First-principles data

* CH3NCl5 (P-3, no. 147): r²SCAN+D4 energy of formation -0.3 eV per atom